## KO3Br [R3m], +1.5% shear strain between [0001] and [11-20]
LDA results
harmonic average of the effective mass of holes over crystal directions: 0.765 m₀
E_strain: 0.290 meV per atom
stress in shear: 0.414 GPa